[r2SCAN+rVV10 with the RPA's correction] ZnBe3Te4 (I-42m), v_{Zn}^{×} center: RPA-corrected zinc vacancy formation energy = 3.09 eV